DFT results

When Ba2ErSbO6 [Fm-3m, cubic] is calculated with hybrid DFT (HSE06) (remark: 4f levels left out), the computed E_g^dir is 5.57 eV, the computed energy gap including spin-orbit interaction is 5.56 eV and the computed direct band gap with SOC is 5.56 eV. When C7H8BBrO3 [P-1] is calculated with r²SCAN+rVV10, the computed E_g^dir is 3.47 eV. When LaInS3 [Pnma, orthorhombic] is calculated with hybrid DFT (HSE06), the computed E_g^dir is 2.01 eV and the computed energy gap including spin-orbit interaction is 1.79 eV. When CsCdCo2Cl8 [P-1, triclinic] is calculated with hybrid DFT (HSE06), the computed E_g^dir is 0.26 eV. We ran hybrid DFT (HSE06) on CsRbCdPb [P21/m] and found that its computed E_g^dir is 0.59 eV, its computed energy gap including spin-orbit interaction is 0.48 eV and its computed direct band gap with SOC is 0.72 eV. We ran hybrid DFT (HSE06) on C4H12O3Si [P21/c, monoclinic] and found that its computed E_g^dir is 6.69 eV and its computed energy gap including spin-orbit interaction is 6.66 eV. We ran hybrid DFT (HSE06) on Ce2AuS4 [C2/m, monoclinic] and found that its computed E_g^dir is 1.08 eV. We ran hybrid DFT (HSE06) on β-KCeF4 and found that its computed E_g^dir is 4.76 eV. We ran hybrid DFT (HSE06) on K3Ho(PO4)2 [P21/m, monoclinic] (remark: 4f levels left out) and found that its computed E_g^dir is 7.11 eV. We ran hybrid DFT (HSE06) on C14H20O3 [P-1, triclinic] and found that its computed E_g^dir is 5.80 eV and its computed energy gap including spin-orbit interaction is 5.76 eV. We ran hybrid DFT (HSE06) on C18H14N4OS [P21, monoclinic] and found that its computed E_g^dir is 3.45 eV and its computed energy gap including spin-orbit interaction is 3.44 eV. When CaZrGe2O7 [C2, monoclinic] is calculated with GW (G0W0@r²SCAN), the computed E_g^dir is 6.83 eV, the Z_VBM is 0.78, the quasiparticle residue at the bottom of the conduction band is 0.84, the computed energy gap including spin-orbit interaction is 6.83 eV and the computed direct band gap with SOC is 6.83 eV. We ran hybrid DFT (HSE06) on K2Co(CO3)2·4H2O [P21/c, monoclinic] and found that its computed E_g^dir is 5.00 eV. When SrPbHgO2Cl2 [Cm, monoclinic] is calculated with DFT (r2SCAN), the computed E_g^dir is 3.37 eV and the computed energy gap including spin-orbit interaction is 3.01 eV. When BaYCuSe3 [Cmcm, orthorhombic] is calculated with hybrid DFT (HSE06), the computed E_g^dir is 2.09 eV and the computed energy gap including spin-orbit interaction is 1.72 eV. We ran hybrid DFT (HSE06) on KTl3Cl4 [Cmmm, orthorhombic] and found that its computed E_g^dir is 3.22 eV, its computed energy gap including spin-orbit interaction is 2.92 eV and its computed direct band gap with SOC is 2.93 eV.